Task: estimate the PBE+D3(BJ) result for a tin-on-antimony substitution (site 2 of 3) in InSb₃Se₃Te₃ in R3m (with 16.7% tin).
Answer: length of lattice vector a 4.158 Å, c lattice constant 56.51 Å, average distance from the impurity site to the 6 nearest atoms 2.933 Å and change in average atomic volume -0.730 %

Task: estimate the GGA-PBE result for a nitrogen-on-carbon substitution in Zr₂CSn MAX phase (1-in-8 replacement).
Answer: length of lattice vector a 3.369 Å, c lattice constant 14.71 Å, average distance from the impurity site to the 6 nearest atoms 2.306 Å and change in average atomic volume -0.602 %

Q: What does GGA-PBEsol give for AgCuMn₂Sb₂ in P4̄m2?
A: The length of lattice vector a is 3.956 Å and the c lattice constant is 6.753 Å.

Task: estimate the DFT-LDA result for an antimony-on-arsenic substitution (site 3 of 5) in ordered ZrAs₁.₂₅P₀.₇₅ in Pm (with 20% antimony).
Answer: length of lattice vector a 6.710 Å, length of lattice vector b 3.618 Å, c lattice constant 8.994 Å, average distance from the impurity site to the 8 nearest atoms 2.803 Å and change in average atomic volume 3.748 %